DFT results

According to r²SCAN, hexagonal BaMn2Ga9 (space group P6/mmm) has a mean imaginary part of the interband dielectric function from 800 to 2500 nm of 42.
According to r²SCAN, tetragonal Ag6AlSb (space group P4/mmm) has a mean imaginary part of the interband dielectric function from 800 to 2500 nm of 46.
At the r²SCAN level, tetragonal Ti5NbCo4 (space group P4/mmm) shows a mean imaginary part of the interband dielectric function from 800 to 2500 nm of 35.
According to r²SCAN, tetragonal Co2ZnGa2 (space group P4/mbm) has a mean imaginary part of the interband dielectric function from 800 to 2500 nm of 23.
According to r2SCAN+rVV10, La5Al4Br4 (space group I4/mcm) has a mean imaginary part of the interband dielectric function from 800 to 2500 nm of 20.
According to r²SCAN, trigonal MgAg2ZnAl (space group P3m1) has a mean imaginary part of the interband dielectric function from 800 to 2500 nm of 13.
According to r²SCAN, La2PdPtCu (space group P21/m) has a mean imaginary part of the interband dielectric function from 800 to 2500 nm of 37.
At the r²SCAN level, YZr2Pb (space group Cmcm) shows a mean imaginary part of the interband dielectric function from 800 to 2500 nm of 34.